{"compound": "hexagonal PaIr3B2", "space_group": "P6/mmm, No. 191", "method": "r2SCAN", "remark": "the magnetic order is undecided", "spontaneous magnetization [T]": 0.00, "abs((N_↑ − N_↓)/(N_↑ + N_↓)) at E_F [%]": 0.0, "E(lowest non-FM order) − E(FM) [meV per magnetic atom]": -5}